Calculated properties

Mg interstitial in a-Ti35Al15N50, relaxed from the largest voids, site-averaged; r²SCAN (remark: a learned potential made the glass); Bader partial charge of magnesium at rest, not at the saddle point 1.69 e; Bader volume of Mg at its equilibrium site 5.3 Å³; on-site magnetic moment of magnesium in its relaxed configuration 0 μ_B; minimum interatomic distance to Mg at its resting site 2.07 angstrom
monoclinic ZrO2 (P21/c, no. 14), Hf–Mg defect pair (Hf_Zr–Mg_Zr), charge 0, atom: Mg with 7 O at 2.03 to 2.35 Å, part of the defect; r²SCAN; net Bader charge on Mg in the ground state 1.71 e
wurtzite AlN (P63mc), Mg on Al's site next to Zr on Al's site, charge 0, atom: Mg with 4 N at 1.99 to 2.07 Å, part of the defect; r²SCAN; net Bader charge on Mg in the ground state 1.61 e
TaB2 (P6/mmm), Mg migration by the interstitial mechanism; r²SCAN; net atomic charge of Mg from Bader analysis, lowest-energy state 1.54 e; magnetic moment of Mg in the lowest-energy state 0 μ_B; relaxation volume in the lowest-energy state 23.6 Å³; shortest Mg-B distance in the lowest-energy state 2.03 angstrom; shortest Mg-Ta distance in the lowest-energy state 2.61 angstrom
NbAl3 (I4/mmm), Mg migration by the vacancy mechanism, on Al's site, paired with a vacancy of Al; r²SCAN; net atomic charge of Mg from Bader analysis, lowest-energy state 1.51 e; magnetic moment of Mg in the lowest-energy state 0 μ_B; relaxation volume in the lowest-energy state 2.0 Å³; shortest Mg-Nb distance in the lowest-energy state 2.77 angstrom; shortest Mg-Al distance in the lowest-energy state 2.86 angstrom
GaN, Mg–Si defect pair (Mg_Ga–Si_Ga), charge 0, atom: Mg with 4 N at 2.02 to 2.09 Å, part of the defect; r²SCAN; net Bader charge on Mg in the ground state 1.62 e
rutile TiO2 (P42/mnm), Mg on Ti's site next to a vacancy of O, charge 0, atom: Mg with 5 O at 1.94 to 2.03 Å, part of the defect; r²SCAN; net Bader charge on Mg in the ground state 1.68 e
Mg interstitial in a-Ga2O3, charge state +2, averaged over the lowest-energy site in each cell; r²SCAN (remark: a learned potential made the glass); Bader partial charge of magnesium 1.77 e; net spin moment 0.0 μ_B